First-principles data

## a parallel bilayer of MoSi2N4 midway between AbBcBbA BcCaCcB and AbBcBbA CaAbAaC stacking, at -2% biaxial strain, sites lettered from the bottom, anions in capitals
HSE06-D3(BJ) on r²SCAN+rVV10 geometries results
remark: not checked against measurements; sensitive to the layer spacing, which this method didn't relax
energy relative to AbBcBbA BcCaCcB stacking: 15.07 meV per unit cell